At the rev-vdW-DF2//r²SCAN+rVV10 level, the reaction Al* + 3 F* + 2 H2O(g) → Al vacancy + AlF(OH)2(g) + 2 HF(g) at a top Al atom (originally bonded to 3 O and 3 F) on fluorinated α-phase Al$_2$O$_3$(0001) with 15.3 F per square nanometre (periodic surface cell, 1.37 nm² in area) (remark: r2SCAN+rVV10 missed its lab check on which materials etch) shows an energy of the overall reaction per atom removed of 4.92 eV.
According to r²SCAN+rVV10//rev-vdW-DF2, the cyclo[CH$_2$CH$_2$CH$_2$CH$_2$CH$_2$] ring on Si-terminated MoSi$_2$(112) (tetragonal phase) (remark: the same calculation in rev-vdW-DF2 missed its lab check on binding energies) has a harmonic Gibbs free energy of adsorption at 10 Pa and 200 °C of 0.71 eV, a harmonic Gibbs free energy of adsorption at 10 Pa and 300 °C of 0.94 eV and a harmonic Gibbs free energy of adsorption at 10 Pa and 400 °C of 1.16 eV.
At the HSE06 on r²SCAN geometries level, an O atom (bonded to 2 Ga and 1 Zn; 2.52 Å from the defect) at interstitial H (charge +1; as a hydroxyl; nearest metals Ga at 2.4 Å, Zn at 2.5 Å, Zn at 2.6 Å, Ga at 2.8 Å and Zn at 3.1 Å) in Ga-Zn-O in the amorphous phase (Ga:Zn at. ratio 1:2) (remark: such values missed their lab check; a learned potential made the glass) shows a nuclear quadrupole coupling constant C_Q of ¹⁷O of -4.66 MHz.
According to PBEsol, Ni substituting for Si at the symmetric Σ3 [1$\bar{1}$0] tilt grain boundary with (111) boundary plane in fluorite NiSi$_2$ (one antisite per 0.88 nm² of boundary area) (remark: not checked against measurements) has a min E$_{seg}$ vs. substitutional solute in bulk NiSi$_2$ (E$_{seg}$ < 0: segregation favored) of 1.29 eV.
At the detailed balance with unit sticking on r²SCAN+rVV10//rev-vdW-DF2 level, the CH$_3$CH$_2$CHCH$_2$ adsorbate on Rh(211) (remark: the same calculation in rev-vdW-DF2 missed its lab check on binding energies; the slab's lower magnetic state isn't used) shows a log10 of the thermal desorption rate constant k$_{des}$ in s⁻¹ at 200 °C of -4.9, a log10 of the thermal desorption rate constant k$_{des}$ in s⁻¹ at 300 °C of -1.0 and a log10 of the thermal desorption rate constant k$_{des}$ in s⁻¹ at 400 °C of 1.7.
At the rev-vdW-DF2 level, the reaction Ir(MeCp)(cod)* + O* → Ir(cyclo[CCH2CH2CHCHCH2CH2CH])(MeCp)* + OH* on Ir(211) (cod: 1,5-cyclooctadiene) (remark: this method puts whole depositions too far uphill) shows an energy of reaction with all species adsorbed separately of -1.15 eV.
According to r²SCAN + T-matrix and Boltzmann transport, the H$_\text{i}$ defect in cubic AlAs (charge state -1, free-carrier scattering neglected) (remark: this method missed its lab check on dopants that give free carriers; the defect's scattering is probably a little low) has a n$_{defect}$ for a 10% reduction in κ$_L$ at 300 K of 5.1e+18 cm⁻³ and a n$_{defect}$ for a 50% reduction in κ$_L$ at 300 K of 7.1e+19 cm⁻³.
According to r2SCAN, NbN (space group Fm$\bar{3}$m, #225) (sheared along [1$\bar{1}$0] on (110), cell otherwise free to relax) (remark: in r2SCAN the structure is unstable, or nearly so, even before it's strained) has a strain energy at 21% shear strain of 264.0 meV/atom.